According to r2SCAN, an oxygen self-interstitial (O_{i}) in Pt3O4 (platinum(II,IV) oxide) (Pm-3n) has an interstitial oxygen binding energy of -2.66 eV, a relaxation volume Ω_rel of an interstitial oxygen atom of 8.3 Å³ and a net cell magnetic moment change ΔM for one added O atom of 0.00 μ_B.

At the r2SCANh level, ThNH (Pnma) shows a formation energy from the elements of -1.48 eV/atom.

According to PBE, ScTiFe2Co2 (Imm2) has a volume of 13.3 Å^3/atom.

At the r2SCAN level, Mn2CoPd (Fm-3m) shows a maximum magnetic moment on an individual atom of 3.70 μ_B, a magnetic polarization J of 2.01 T, a Fermi-level spin polarization magnitude of 2 % and a lowest energy among non-FM spin configurations, referenced to FM of 87 meV per magnetic atom.

At the r2SCAN level, Mn3GaH (P4mm) shows a maximum magnetic moment on an individual atom of 2.79 μ_B, a magnetic polarization J of 0.00 T, a Fermi-level spin polarization magnitude of 0.0 % and a lowest energy among non-FM spin configurations, referenced to FM of -40 meV per magnetic atom.

At the PBE level, Fe2CrO6 (I4122) shows a formation energy from the elements of -1.44 eV/atom.

According to r2SCAN, GaTaO4 (Pc) has a density of 8.53 g/cm³, an E_hull (compound itself excluded from the hull) of 32 meV per atom and a cohesive energy (E_coh) of 6.35 eV/atom.

According to r2SCAN+rVV10, YZrI6 (P2/m) has a net magnetic moment μ of 0.00 Bohr magnetons per atom.